Within RPBE at r2SCAN's lattice, a S-on-O substitution in zinc monoxide (charge 0, C3v symmetry, local vibrational mode: the highest of 2, 2-fold degenerate, in a phonon gap) (remark: its lab check passed, but had no case like this) is found to have a harmonic wavenumber of 366 cm-1. An H atom (of a hydroxyl; nearest O at 0.987 and 1.87 Å; its O has Ga at 1.90 Å (which has 4 O), Zn at 1.98 Å (4 O), Zn at 2.46 Å (3 O)) at interstitial H (charge -1; as a hydroxyl; nearest metals Ga at 2.4 Å, Zn at 2.5 Å, Zn at 2.6 Å, Zn at 2.6 Å and Ga at 2.7 Å) in Ga-Zn-O in the amorphous phase (Ga:Zn at. ratio 2:1) was studied in DFT (r2SCAN) (remark: such values missed their lab check, which had only other elements; a learned potential made the glass; metals trap two of the electrons; includes a lasting rearrangement of the glass), where its C_Q(²H) equals 0.227 MHz and its EFG tensor asymmetry equals 0.05. A Pd-on-Ga substitution in gallium monoarsenide (charge 0, spin 3/2, about Td symmetry, nucleus: Ga with 4 As at 2.45 Å, 6.92 Å from the atom with the most spin, mean of 12 alike) was studied in hybrid DFT (HSE06) (remark: the ground state is unsure; the isotropic part lacks core polarization), where its ⁶⁹Ga isotropic hyperfine coupling equals 0.61 MHz and its axial hyperfine coupling constant b of ⁶⁹Ga (with A∥ = a + 2b) equals 0.16 MHz. Within ωB97M-V/SMD//B3LYP-D4, the aqueous oxidation of the Si-P bond of Si(OH)3-PH2 (a cluster model of phosphorus-doped silicon) by H2O2 (3 further explicit waters, etchant at 1 mol/L, a second alternative to the lowest path found, multistep oxidation) (remark: this method missed its lab check; probably too high, as this functional overestimates saddles with a long O-O bond) is found to have an effective activation Gibbs energy at 25 °C (maximum rise above the lowest preceding minimum, reactants included) of 124.1 kJ/mol. a freestanding Hf0.5Zr0.5O2 membrane with (100) faces and 5 cation layers, derived from the tetragonal P42/nmc polymorph (indices in the a, b, c = 3.6, 3.6, 5.2 Å setting, Hf/Zr alternating plane by plane, adsorbate-free) was studied in HSE06 on r2SCAN+rVV10 geometries (remark: not checked against measurements; it may have no barrier to the lower form; only metastable), where its surface energy σ (mean of both faces) equals 1.55 J/m^2, its energy measured from that of the bulk P21/c monoclinic structure equals 842.2 meV per cation and its vacuum-level difference ΔE_vac between the two sides (absolute value) equals 0.00 eV. Al on B's site next to O on N's site in h-BN in P63/mmc (at the measured lattice, charge 0, spin 1/2, about Cs symmetry, nucleus: N with 2 B at 1.40 to 1.42 Å and 1 Al at 1.78 Å, 3.66 Å from the atom with the most spin, mean of 2 alike) was studied in r2SCAN on HSE06 geometries (remark: in a test radical the isotropic part was over 25% off the all-electron value), where its isotropic hyperfine parameter A_iso of ¹⁴N equals 2.82 MHz and its nitrogen-14 anisotropic hyperfine parameter (A∥ − a)/2 equals 0.47 MHz. The recoil ejection of Cl from the surface of rearranged form of bare monoclinic HfO2(001), then modified (added HCl: 0.9 per nm²) (1.06 nm² slab at 0 K, Cl launched along the outward normal from 0.86 Å below the top atom, 2 bonds to substrate Hf) was studied in r2SCAN molecular dynamics (remark: not checked against measurements; the fragment may still share charge with the slab where its flight was stopped), where its threshold recoil energy equals 6.87 eV and its threshold recoil energy as a multiple of the removal energy without relaxation equals 1.16. Sn replacing Si near the interface of Si4O5N2 on Si(001) (distance to interface 2 = 1.2 Å, in a-Si4O5N2, nearest neighbors 1 × N, 3 × O) was studied in TASK (remark: one site in one model; includes a wider rearrangement of the stack; the same calculation in HSE06 missed its lab check), where its effective electron correlation energy, U_eff, of the defect in charge state -1 equals -2.19 eV. Within r2SCAN+rVV10, the etch step *NiBr + *Br → NiBr2(g) (the Ni is an adatom, and takes Br from the terrace) on Ni(111) with a terrace Br coverage of 1.2 nm⁻² (surface area of 0.83 nm² per cell) (remark: not checked against measurements; a higher saddle may lie on the way; the open-shell product is less sure) is found to have an overall activation barrier including product desorption (maximum energy increase from any state to a subsequent one) of 3.49 eV. Within DFT (r2SCAN), a substitutional Au dopant complexed with a single vacancy in elemental silicon (energetically preferred configuration in each charge state) is found to have a relaxation volume in charge state -1 with the Fermi level at the valence band maximum of -31.8 Å³, a charge-state -1 relaxation volume, Fermi level pinned to the conduction band edge of -29.0 Å³, a linear strain dependence of the formation energy under in-plane biaxial tension on (001), defect charge -1, Fermi level pinned at the valence band edge of 243 meV/%, a strain derivative of the defect formation energy for uniaxial stress along [110] (tensile strain positive), charge state -1, EF at the VBM, minimum over defect orientations of 51 meV/% and a max. dE_f/dε over orientations (uniaxial stress ∥ [110], tensile ε > 0, q = -1, EF = E_VBM) of 177 meV/%. Within r2SCAN on r2SCAN+rVV10 geometries, a free-standing (100) film of 6 cation layers cut from β (C2/m) Ga2O3 (indexed on a 12.2 × 3.0 × 5.8 Å cell, 2×1 cell, bare, doped with 1 Mg for Ga and 1 interstitial H per 35 Å² cell, dopants in the outermost cation layer) (remark: the same calculation in r2SCAN+rVV10 missed its lab check) is found to have a segregation energy from the film center, negative if favorable of -0.407 eV per Mg. HfO2 in the tetragonal P42/nmc phase with 3.12% calcium and 6.25% tantalum substitution on the cation sublattice (zero pressure, one Hf29Ta2CaO64 SQS) was studied in r2SCAN+rVV10 (remark: the tetragonal cell is distorted, and is tetragonal only on average), where its crystal density equals 10.351 g/cc and its effective polar phonon frequency ω_eff equals 261 cm-1. Within r2SCAN with semicore states, a Ga atom (bonded to 5 O at 1.85 to 2.09 Å) in amorphous InGaZnO_x (In/Ga/Zn molar ratio 2/3/1) (no defects, quench #7) (remark: such values missed their lab check; a learned potential made the glass) is found to have a ⁷¹Ga QCC (C_Q) of -23.6 MHz. An O atom (bonded to 2 In and 1 Zn; 3.12 Å from the defect) at interstitial H (charge +1; as a hydroxyl; nearest metals Ga at 2.6 Å, In at 2.6 Å, In at 2.8 Å, In at 3.0 Å and In at 3.3 Å) in amorphous In-Ga-Zn oxide (In:Ga:Zn = 4:1:1) was studied in DFT (r2SCAN) (remark: such values missed their lab check; a learned potential made the glass; the structure isn't a minimum in HSE06; includes a lasting rearrangement of the glass), where its ¹⁷O NMR quadrupolar coupling parameter C_Q equals 4.37 MHz and its EFG tensor asymmetry equals 0.73. Within DFT (r2SCAN), Cd migration by the vacancy mechanism in Ir in Fm-3m (on Ir's site, paired with a vacancy of Ir) (remark: this method missed its lab check on differences between solutes) is found to have a diffusion activation energy at the equilibrium vacancy concentration of 3.96 eV and an activation energy of diffusion at a fixed vacancy concentration of 2.30 eV. A hydroxyl's O at interstitial H (charge -1; with two electrons trapped on metals) in amorphous In-Ga-Zn oxide (In:Ga:Zn = 4:2:3) was studied in HSE06 on r2SCAN geometries (remark: such values missed their lab check; a learned potential made the glass; most sites may ionize in a larger cell; some sites include a lasting rearrangement of the glass; most sites are probably less stable than at charge +1), where its 24-site mean of the magnitude of C_Q = eQV_zz/h for O-17 equals 5.40 MHz, its 24-site minimum of the magnitude of C_Q = eQV_zz/h for O-17 equals 2.44 MHz, its maximum absolute nuclear quadrupole coupling constant C_Q of oxygen-17 among 24 sites equals 7.27 MHz and its 1σ variation over 24 sites in the unsigned ¹⁷O NMR quadrupolar coupling C_Q equals 1.05 MHz. Within r2SCAN+rVV10, the band of the antisymmetric N-H stretch of weakly hydrogen-bonded NH2 bonded to Hf and Si (one mode per cell) at the reacting site after the step N-Hf(NH2)(NEtMe)2* + NH3 → N-Hf(NH2)2(NEtMe)* + HNEtMe (earlier: Hf(NEtMe)4 binds at N-H and loses NEtMe as HNEtMe, then NH3 replaces the grafted group's NEtMe with NH2, releasing HNEtMe) on β-Si3N4(0001) with 6.0 NH2 and 6.0 NH per nm² (1.5 nm² cell) (remark: such values missed their lab check in r2SCAN+rVV10; the product may have lower forms) is found to have a harmonic wavenumber of 3536 cm-1 and a harmonic band position after H → D exchange of 2601 cm-1. the [Ge(C9H6NO)(OH)5]²⁻ dianion in the aqueous phase (octahedral, singlet, ligand bound by 1 phenolic O; ligand, in any protonation state: 8-hydroxyquinolinate) was studied in B3LYP-D4/C-PCM with no outer waters, where its highest harmonic vibrational frequency equals 3820 cm-1. Within r2SCAN on HSE06 geometries, a Cl-on-C substitution complexed with a vanadium-on-Si substitution in 4H-carborundum (4H polytype, charge 0, spin 1, on the quasi-cubic site of C and the quasi-cubic site of Si, about Cs symmetry, nucleus: Cl with 2 Si at 2.23 to 2.24 Å and 1 V at 2.35 Å, part of the defect, 2.35 Å from the atom with the most spin) (remark: the isotropic part lacks core polarization; in a test radical the isotropic part was over 25% off the all-electron value) is found to have a Fermi contact term for ³⁵Cl of -1.05 MHz and a ³⁵Cl dipolar hyperfine constant T (A∥ = a_iso + 2T) of -0.67 MHz. Within rev-vdW-DF2, the band of the Si-Si stretch of SiH2 bonded to C and Si (mixed with the motion of the slab's own bonds; one mode per cell) at the reacting site after the step SiH3CH3(g) → SiH2CH3* + H* (at the two atoms of one dimer (bare Si and bare Si)) on clean 2×1-reconstructed Si0.5Ge0.5(001) surface (in-plane cell area of 2.5 nm²) (remark: not checked against measurements; the product may have lower forms) is found to have an IR intensity per cell with the field normal to the surface of 0.6 km/mol. the transition state in the aqueous cleavage of the Si-Si bond of SiH(OSiH3)2-SiH3 (a cluster model of silicon's native oxide) by acid hydrolysis with H3O⁺ (3 further explicit waters, etchant at 1 mol/L, direct path with no adduct; at this point: Si-O forms, Si-Si breaks and 2 H transfers) was studied in B3LYP-D4/C-PCM, where its Si–Si distance to the leaving group equals 2.950 Å, its magnitude of the imaginary vibrational frequency equals 233 cm-1, its incipient Si–O bond length equals 1.801 Å and its ∠(incoming group···central atom–leaving group) equals 169 deg. Within PBEsol ΔSCF on r2SCAN+rVV10 geometries, a surface O atom (bonded to 2 Ti, and to Al of the adsorbate; level with the adsorbate-free surface's top heavy atom) beside intact adsorbed AlMe2(OiPr) on bare anatase TiO2(101) (coverage 0.86 per nm²) (remark: its lab check passed, but had no case like this) is found to have an O 1s core ionization energy (relative to the vacuum level of the surface with no adsorbate, calibrated using one experimental peak) of 536.09 eV and an O 1s binding energy shift relative to the substrate peak of 0.42 eV. Within LAK on r2SCAN geometries, a Ga atom (neighbours O at 1.87, 1.88, 2.00 and 2.17 Å; H at 1.68 Å; nearest metal Ga at 2.94 Å; 1.68 Å from the defect) at an O vacancy holding one H (charge 0; as H on metal; the missing O was bonded to 1 In, 1 Ga and 1 Zn; nearest metals In at 1.9 Å, Ga at 1.9 Å, Zn at 2.3 Å, Ga at 3.5 Å and Ga at 3.7 Å) in amorphous InGaZnO_x (In/Ga/Zn molar ratio 1/4/1) (remark: a learned potential made the glass; it may ionize in a larger cell; this form is never the stable one in HSE06) is found to have a s-projected atomic spin population (PAW sphere) of 0.023 electrons, a l = 1 projected spin population in the atom's PAW augmentation sphere of 0.026 electrons and a d contribution to the atomic spin moment inside the PAW sphere of 0.004 electrons. Within r2SCAN+rVV10//rev-vdW-DF2, the reaction Ru(acac)2(CO)2(g) + 6 AlH3(N(CH3)3)(g) → RuAl6(s) + 6 N(CH3)3(g) + 2 CH3CHCH2(g) + 6 CO(g) + 10 H2(g) (acac: acetylacetonate) (remark: this method missed its lab check, putting depositions too far uphill) is found to have a reaction energy without zero-point or thermal corrections of 6.38 eV, a Gibbs reaction energy at 200 °C, all gases at 1 bar each of -5.77 eV, a Gibbs reaction energy at 300 °C, all gases at 1 bar each of -8.05 eV and a Gibbs reaction energy at 400 °C, all gases at 1 bar each of -10.35 eV. A Zn atom (bonded to 4 O; 3.39 Å from the defect) at interstitial H (charge -1; as H on metal; nearest metals Zn at 1.6 Å, In at 2.2 Å, Zn at 2.4 Å, Zn at 3.1 Å and In at 3.3 Å) in In-Zn-O in the amorphous phase (In:Zn at. ratio 1:2) was studied in HSE06 on r2SCAN geometries (remark: such values missed their lab check; a learned potential made the glass; usually not the lowest form at this charge), where its nuclear quadrupole coupling constant C_Q of ⁶⁷Zn equals 18.3 MHz. The nearest metal to an H on metal at an O vacancy holding one H (charge +1) in non-crystalline In2O3 was studied in DFT (r2SCAN) (remark: such values missed their lab check, which had only other elements; a learned potential made the glass; some sites include a lasting rearrangement of the glass), where its unsigned ¹¹⁵In QCC (C_Q), avg. of 21 In sites equals 195 MHz, its ¹¹⁵In C_Q magnitude (min. of 21 In sites) equals 62 MHz, its ¹¹⁵In quadrupole coupling e²qQ/h (C_Q), largest magnitude among 21 sites occupied by In equals 330 MHz, its ¹¹⁵In NQCC (C_Q) magnitude scatter (1σ, N = 21 In sites) equals 77 MHz, its average absolute quadrupolar coupling constant C_Q of In-115, 8 sites bonded to 4 O and 1 H equals 205 MHz and its average absolute quadrupolar coupling constant C_Q of In-115, 13 sites bonded to 5 O and 1 H equals 189 MHz. An O atom (bonded to H and C; donating an H bond to O) of intact adsorbed hexafluoroacetylacetone (enol) on bare InP(110) (coverage 0.68 per nm²) was studied in r2SCAN+rVV10, where its r(O-H) equals 0.99 Å, its r(O-C) equals 1.39 Å, its H-bond distance between its own H and the accepting O atom equals 1.65 Å and its height above the topmost non-hydrogen atom of the adsorbate-free surface equals 1.2 Å. diffusion of the pair of substitutional Ge and a vacancy on Ru sites along the Σ3 (111)[1-10] symmetric tilt grain boundary in CsCl-type RuAl was studied in RPBE (remark: not checked against measurements), where its segregation energy relative to the same defect in bulk RuAl (negative = favourable) equals -1.40 eV. Vacancy-mediated Cr diffusion in ruthenium monosilicide in Pm-3m, no. 221 (Ru-site substitutional–vacancy pair, vacancy also on the Ru site) was studied in PBEsol on r2SCAN geometries (remark: not checked against measurements; may not be converged with the cell's size), where its solute–vacancy binding enthalpy at 0 K (positive when the pair is bound) equals -0.18 eV. Within r2SCAN+rVV10//rev-vdW-DF2, the surface reaction SiH2Cl2* → SiH2Cl* + Cl* on the silicon-terminated (111) face of C54-phase TiSi2 at an initial CH3CH(CH3)O coverage of 4.4 per nm² (in-plane cell area 1.36 nm²) (remark: not checked against measurements; the surface itself rearranges; the layer rearranges into a lower form than its reference; an adsorbed state may be short-lived; the layer rearranges into a higher form than its reference, and a lower one may exist; the layer has a lower arrangement that the search missed; the search may have missed a lower arrangement of the layer) is found to have a reaction energy with each species adsorbed separately of 0.61 eV. Within hybrid DFT (HSE06), a Ru-on-Sn substitution in tetragonal rutile tin(IV) oxide (total magnetic moment 3 μB for q = +1 and 2 μB for q = 0) (remark: such values missed their lab check) is found to have a PL band width W(0 K) for electron capture by the +1 state of 0.46 eV and a spectral width of the emission at T = 0 K (h⁺ capture, initial q = 0) of 0.46 eV. An As atom (bonded to 3 Pd of the surface) of reacted AsH3 (split into As (on Pd) and 3 × H (on Pd)) on bare Pd(111) slab (adsorbed at an areal density of 0.95/nm²) was studied in PBEsol ΔSCF on r2SCAN+rVV10 geometries (remark: not checked against measurements; other products may be lower), where its As 3d5/2 BE shift from As with 3 bonded H neighbors in AsH3 vapor (WF of the adsorbate-free surface added) equals -2.60 eV.